Computed values

formula; space group; system; functional; result; observed
Ni10Pd5In5N3 (nickel palladium indium nitride); P4/mmm, no. 123; v_{N}^{0}; r2SCAN meta-GGA; change in net magnetic moment per vacancy 0.00 μB; -
W2C (tungsten carbide); Pnnm, no. 58; (011) surface; r2SCAN meta-GGA; surface energy 2.46 J m-2; -
Ca2Sn intermetallic; Pnma, no. 62; -; r2SCAN meta-GGA; "calculated density 3.45 g/cm3; energy relative to competing phases -64 meV per atom; cohesive energy 3.24 eV per atom"; density = 3.47 g/cm³ (single crystal, 273 K)
MnPd2 intermetallic; Pnma, no. 62; (012) surface; r2SCAN meta-GGA; surface energy 1.70 J m-2; -
Na3SF; Pm-3m, no. 221; -; r2SCAN meta-GGA; calculated min. direct gap 3.43 eV; -
Y2Cu2O3HSeS(0001); R-3m, no. 166; -; r²SCAN+D4; work function Φ 1.65 eV; -
La2WN4 (lanthanum tungsten nitride); Aea2, no. 41; -; r2SCAN meta-GGA; "calculated density 8.40 g/cm3; energy relative to competing phases 51 meV per atom; cohesive energy 6.36 eV per atom"; -
As7I3; P-3; -; r²SCAN+rVV10; E_form -0.06 eV per atom; -
Na9O3(PO4); I4/m; -; r2SCAN meta-GGA; "calculated density 2.52 g/cm3; cohesive energy 3.72 eV per atom"; -
Mg26LiSe26I; F-43m, no. 216; -; HSEsol; net magnetization 0.00 μ_B/atom; -
VKTeO5; P21/c, no. 14; -; HSE06 hybrid DFT; calculated min. direct gap 4.47 eV; -
LiZn2BO4; I-42m; -; HSE06 hybrid DFT; calculated min. direct gap 4.93 eV; -
Rh3Al intermetallic; I4/mmm, no. 139; (112) surface; r2SCAN meta-GGA; surface energy 1.94 J m-2; -
Hf2CuZnGe2; Pmc21; -; r2SCAN meta-GGA; "calculated density 10.79 g/cm3; energy relative to competing phases 47 meV per atom; cohesive energy 4.79 eV per atom; DOS(EF) 0.32 per eV per atom"; -
MgSe (magnesium selenide); I4/m, no. 87; -; r²SCAN+rVV10; E_form -1.44 eV per atom; MgSe (NaCl type (B1), Fm-3m): formation enthalpy = -272 kJ/mol (298 K)
Sn16Cd8Mg8P31N(10-1); P1, no. 1; -; r2SCAN meta-GGA; surface energy 0.78 J m-2; -